First-principles data

Compound; Space group; System; Theory; Remark; Result
SrNbO3; P4/mbm; +1.6% strain along the [001] axis, no transverse cell relaxation; DFT-PBEsol; -; density of states within about 0.2 eV of the Fermi level 0.253 states/eV per atom
NiCu2AuSn2; I4mm; -; WC; -; density of states within about 0.2 eV of the Fermi level 0.343 states/eV per atom
BaCaNb2O6; P4/mmm; -; r2SCAN+D3(BJ)-ATM; -; density of states within about 0.2 eV of the Fermi level 0.240 states/eV per atom
La3AlC; Pm-3m; +3% biaxial strain in the (001) plane, other dimensions held; DFT-PBE; -; "density of states within about 0.2 eV of the Fermi level 0.770 states/eV per atom; energy relative to the unstrained cell 19.98 meV/atom; mean in-plane stress, positive in tension 3.631 GPa"
ZrCrN2; P4/mmm; using the ZrTiN2 cell parameters; DFT-PBE; -; "density of states within about 0.2 eV of the Fermi level 0.375 states/eV per atom; mean Fermi velocity 5.412 10⁵ m/s; spin polarisation near the Fermi level 29.53 %; largest spin moment on one atom 2.809 μB; Drude plasma energy (mean over directions) 5.856 eV; Drude plasma energy (in the basal plane) 6.056 eV"
Pd3In2; R-3m; using the Li3In2 cell parameters; DFT-PBE; -; "density of states within about 0.2 eV of the Fermi level 0.439 states/eV per atom; Drude plasma energy (mean over directions) 6.411 eV; Drude plasma energy (in the basal plane) 6.448 eV; Drude plasma energy (along c) 6.336 eV; resistivity times mean free path, ρλ (mean over directions) 9.971 10⁻¹⁶ Ω m²; resistivity times mean free path, ρλ (in the basal plane) 9.805 10⁻¹⁶ Ω m²"
Y4PSe3; Pm-3m; using the Y4PS3 cell parameters; DFT-PBEsol; doubtful; density of states within about 0.2 eV of the Fermi level 0.338 states/eV per atom
SnCdSSe; Pm; using the SnGeSSe cell parameters; DFT (LDA); -; density of states within about 0.2 eV of the Fermi level 0.083 states/eV per atom